Q: What does the study of a defect (r2SCAN, against HSE06's band edges) give for Au at an interstitial site (Auᵢ) in ordered Mg₀.₅Hg₀.₅SiP₂ (I4̄, #82)?
A: The defect's formation energy in mid-gap, under the growth that favours it is 1.70 eV and the interstitial's formation energy in mid-gap, from its element is 1.35 eV.

Q: What does DFT-r2SCAN give for a monazite-type lanthanum arsenate(011) slab?
A: The ionization potential is 7.4 eV.

Q: What does r2SCAN, against HSE06's band edges give for Sc-site Cd (Cd_Sc) in Sc₃Ga₅O₁₂ (Ia3̄d, #230)?
A: The defect's acceptor level, above the valence-band top is 1.01 eV and the defect's deepest level, from the nearer band edge is 1.01 eV.

Q: What does DFT-r2SCAN give for Sc₅Rh₄Ge₁₀ (P4/mbm, #127)?
A: The density is 6.77 g/cm³, the energy above competing phases is 21 meV/atom, the cohesive energy is 4.99 eV/atom and the states at Fermi level is 0.39 per eV per atom.

Q: What does r2SCAN+U give for K₂MgNiF₆ (P4/mmm, #123)?
A: The magnetic moment is 0.0 μB/atom.

Q: What does DFT-HSE06 give for BaCdCl₄ (P4/nbm, #125)?
A: The theoretical least direct gap is 5.45 eV.

Q: What does DFT-r2SCAN give for cubic zinc nitride (no spin)?
A: The volume is 11 Å³/atom.

Q: What does DFT-r2SCAN give for a MnAm₂N₃(101) slab (Immm, #71)?
A: The surface energy is 1.5 J/m2.

Q: What does DFT-r2SCAN give for C at an interstitial site (Cᵢ) in ZnBe₃O₄ (I4̄2m, #121)?
A: The binding energy of one added C atom is -7.19 eV, the volume that one added C atom takes up is 12.0 Å³ and the change of the cell's net moment with one C atom added is 2 μB.

Q: What does DFT-r2SCAN give for LiCu₂P₂ (I4/mmm, #139)?
A: The theoretical band gap is 0.0 eV.

Task: estimate the r2SCAN+U result for spinel calcium ferrite.
Answer: density 4.20 g/cm³ and energy above competing phases 84 meV/atom
As measured, CaFe2O4 (Pnma) has a density of 4.68 g/cm³.

Q: What does DFT-r2SCAN give for RaSrV₄N₈ (P3̄1m, #162)?
A: The volume is 15 Å³/atom.

Task: estimate the r2SCANh result for ordered GeTe₀.₇₅S₀.₂₅ (P2/c, #13).
Answer: theoretical band gap 0.7 eV

Q: What does DFT-r2SCAN give for Sc₃N₂ (R3̄m, #166)?
A: The largest atomic moment is 0.12 μB, the magnetisation is 0.00 T, the size of the spin polarisation at Fermi level is 0.00 % and the lead of parallel spins over the best other order is -37 meV per magnetic atom.

Task: estimate the DFT-r2SCAN result for a Ho₂NiAl₈(103) slab (P4/mmm, #123) (no spin).
Answer: surface energy 1.3 J/m2

Task: estimate the DFT-r2SCAN result for CdAlBiTe (Pmm2, #25).
Answer: density 5.86 g/cm³, cohesive energy 2.53 eV/atom and states at Fermi level 0.005 per eV per atom

Q: What does DFT-r2SCAN give for an Al₂SiTe(120) slab (Pna2₁, #33)?
A: The surface energy is 0.7 J/m2.

Q: What does DFT-r2SCAN give for MnCoGa (P3̄m1, #164)?
A: The mean energy of a set of vacancies is 0.69 eV.

Task: estimate the DFT-r2SCAN result for CuInSnS4 (Imma).
Answer: energy of the cheapest swap of two unlike atoms 0.06 eV

Q: What does HISS give for Na₂CdSiO₄ (I4̄2m, #121)?
A: The theoretical band gap by HISS is 4.60 eV and the theoretical excess of the least direct gap over the band gap by HISS is 0.88 eV.

Task: estimate the DFT-r2SCAN result for CoZr32Te31 (Cm).
Answer: theoretical band gap 0.0 eV

Task: estimate the DFT-r2SCAN result for a β-W-type Nb₃In(211) slab.
Answer: surface energy 1.9 J/m2

Q: What does r2SCAN+rVV10 give for Cu₂GeTeSe₂ (Imm2, #44)?
A: The bulk modulus is 67 GPa.

Task: estimate the DFT-r2SCAN result for a dilute Mo impurity in Co₂₈Al (I4̄3m, #217).
Answer: heat of solution of Mo 0.16 eV, heat of solution of Mo at saturation 0.16 eV and change of volume by one atom of Mo 1.8 Å³